First-principles data

[DFT (r2SCAN)] CsScO2 (P4/nmm, tetragonal): density = 4.50 g/cm³, energy above competing phases = 18 meV/atom, cohesive energy = 5.50 eV/atom
[DFT (r2SCAN)] TlAg2Zn2(AsO4)3 (I4_1/acd, tetragonal), neutral V_Zn, Zn-rich: formation energy = 4.5 eV
[DFT (LDA)] BaAc3Cu2N4 (Amm2, orthorhombic), compare: mixture: volume in LDA = 18.60 Å³ per atom, formation energy in LDA = -0.963 eV per atom
[harmonic phonons (r²SCAN+U, with PBEsol+U's Born charges)] Ni16Si7PoO32 (P-43m, cubic): lowest optical phonon at Γ (negative if imaginary) by r2SCAN+U = 82 cm⁻¹, highest phonon at Γ without the LO shift by r2SCAN+U = 885 cm⁻¹, lowest phonon among the waves that double the cell (negative if imaginary) by r2SCAN+U = 60 cm⁻¹, most imaginary phonon (negative, or 0 if there is none) by r2SCAN+U = 0 cm⁻¹, top of the phonon spectrum by r2SCAN+U = 943 cm⁻¹, mean phonon frequency by r2SCAN+U = 420 cm⁻¹
[hybrid DFT (HSE06)] Ag2CdSnTe3S (Cm, monoclinic): calculated least direct gap = 0.66 eV
[r²SCAN+rVV10] KCuZrSe3 (Cmcm, orthorhombic), (0 1 0) slab, against: TiO2: semilocal ionisation energy = 2.11 eV, semilocal electron affinity = 1.61 eV
[DFT (r2SCAN)] HgTi2OTe2 (P4/mmm, tetragonal): volume = 25 Å³/atom
[derived from HSE06, and from the study of a defect (r²SCAN, against HSE06's band edges)] CaTa2O6 (Pmc21), interstitial H: formation energy of H⁺ at hydrogen's donor level = 1.73 eV
[DFT (r2SCAN)] Li2HfO3 (C2/m): bulk modulus = 100 GPa
[hybrid DFT (HSE06)] Ho3Pa3Hf2O16 (Im-3m): formation energy = -3.8 eV/atom
[r²SCAN+rVV10] Ba2ScZrSn2 (P-4m2, tetragonal): calculated band gap = 0.0 eV
[DFT (r2SCAN)] Fe2AlSi (Fm-3m, cubic): calculated band gap = 0.0 eV
[r²SCAN+rVV10] PbLa3Sb4Se4S8 (Pm, monoclinic), (2 0 -1) slab: surface energy = 0.4 J/m2
[r²SCAN+rVV10] phosphorus trioxide (P4O6) (P2_1/m, monoclinic), (1 0 1) slab: surface energy = 0.1 J/m2
[DD-r²SCANH with spin-orbit coupling] Sr3Mg4ON4 (R-3m, rhombohedral): calculated band gap = 3.8 eV
[DFT (r2SCAN)] Nb15Mn16Be (Fm-3m, cubic): density = 8.48 g/cm³, energy above competing phases = 101 meV/atom, cohesive energy = 4.67 eV/atom, states at Fermi level = 0.44 per eV per atom
[DFT (r2SCAN)] Mg3Zn8SiTe12 (P1, triclinic), (1 3 -3) slab: surface energy = 0.3 J/m2
[r²SCAN+rVV10] Cd3Al2Si3P8 (Pc, monoclinic), (1 0 0) slab: surface energy = 0.9 J/m2
[DFT (r2SCAN)] Na2CuZnAl3Si2 (Imm2, orthorhombic): calculated band gap = 0.0 eV
[DFT (r2SCAN)] Na3Cd2SbO6 (C2/m, monoclinic), (1 1 -1) slab: surface energy = 0.9 J/m2
[DFT (r2SCAN)] Zr2IrPd2Cd2 (I4/mmm): density = 10.60 g/cm³, energy above competing phases = 49 meV/atom, cohesive energy = 4.72 eV/atom, states at Fermi level = 0.60 per eV per atom
[a hydrogen-like model (on r²SCAN+rVV10's band mass)] WSi2N4 (R3m, rhombohedral), C_N (remark: a hydrogen-like estimate): dopant acceptor level above the valence-band top = 0.23 eV, defect's deepest level, from the nearer band edge = 0.23 eV
[DFT (r2SCAN)] TiW2O6 (P4_2/mnm, tetragonal), (2 1 0) slab: surface energy = 1.5 J/m2
[DFT (r2SCAN)] LaThB4C2 (R-3m, rhombohedral), (0001) slab: surface energy = 1.4 J/m2
[r²SCAN+rVV10] Mg2SnGeP4 (Pc), (210) surface: surface energy = 0.8 J/m2
[r²SCAN+rVV10] CsScWO3F4 (P1, triclinic): shear modulus = 24 GPa, Young's modulus = 59 GPa
[DFT (r2SCAN)] CaCoSi2 (Cmcm, orthorhombic): formation energy = -0.5 eV/atom
[DFT (r2SCAN)] Pb2Lu2O7 (Fd-3m), (110) surface (remark: may be polar): surface energy = 1.1 J/m2
[r²SCAN+rVV10] LiMg3IrPtGa2 (P-4m2, tetragonal), (1 0 2) slab (remark: perhaps lowered by a distortion): surface energy = 1.1 J/m2
[DFT (r2SCAN)] Mg2Pt5 (Ibam, orthorhombic): net magnetic moment = 0.0 μB/atom
[DFT (r2SCAN)] Li2MgPd2 (P-3m1, trigonal): formation energy = -0.3 eV/atom
[r²SCAN+D4] Te6S3O20 (Pm, monoclinic): volume = 15 Å³/atom